BeSe (P42/mnm), -1% uniaxial strain along [001] | r²SCAN | strain averaged over the two transverse directions: 0.261 %
MgGeN2 (R-3m), -1% uniaxial strain along [11-20] | PBEsol | strain averaged over the two transverse directions: 0.193 %
YSc5AlN7 (R3m), -2% uniaxial strain along [1-100] | r²SCAN | strain averaged over the two transverse directions: 0.447 %
YScIn2N4 (R3m), -2% uniaxial strain along [0001] | PBEsol | strain averaged over the two transverse directions: 0.453 %
BiSbAs2 (R3m), -0.5% uniaxial strain along [1-100] | r2SCAN+D3(BJ) | strain averaged over the two transverse directions: 0.173 %
1T-PdSe2 (P-3m1), -1% uniaxial strain along [0001] | r²SCAN | strain averaged over the two transverse directions: 0.163 %
B11 TiAu, +1.6% uniaxial strain along [001] | r²SCAN | strain averaged over the two transverse directions: -0.595 %
hexagonal WSi2 (P6222), +0.5% uniaxial strain along [1-100] | r²SCAN | strain averaged over the two transverse directions: -0.097 %
ZrO2 (P42/nmc), +1% uniaxial strain along [001] | r²SCAN | strain averaged over the two transverse directions: -0.101 %
CdSnSiO5 (C2/c), -2.4% uniaxial strain along [001] | r²SCAN | strain averaged over the two transverse directions: 0.295 %
BaTiNb2O8 (P-3m1), -1.5% uniaxial strain along [11-20] | r²SCAN | strain averaged over the two transverse directions: 0.525 %
LuCo2Ge2 (I4/mmm), +1.5% uniaxial strain along [001] | r²SCAN | strain averaged over the two transverse directions: -0.434 %
InGaAsP (P-4m2), +1.5% uniaxial strain along [001] | HSE06 | strain averaged over the two transverse directions: -0.481 %
V2IrC (R3m), -0.5% uniaxial strain along [11-20] | r²SCAN | strain averaged over the two transverse directions: 0.116 %
NaLuO2 (P63/mmc), +1% uniaxial strain along [1-100] | r²SCAN | strain averaged over the two transverse directions: -0.175 %
zincite (ZnO), -0.5% uniaxial strain along [1-100] | r²SCAN | strain averaged over the two transverse directions: 0.184 %